First-principles data

With r2SCAN, we obtain for the (100) surface of MoSi2 (Pnma) (ending in Si over Si and 2 Mo) a workfunction of 5.0 eV. In the lab, MoSi2 (I4/mmm) shows a work function of 4.73 eV.
With r2SCAN, we obtain for the (11-21) Sc3Ru3As2P surface (P-62m) (top layer 2 As, then 2 Sc) a workfunction of 4.2 eV.
With r2SCAN, we obtain for the (110) surface of Ba8PtAu2 (C2/m) (ending in Ba over Ba and Au) a workfunction of 2.2 eV.
With r2SCAN, we obtain for the (010) Sc5SiSe5 surface (C2/m) (top layer Sc5SiSe5, then Sc5SiSe5) a workfunction of 3.9 eV.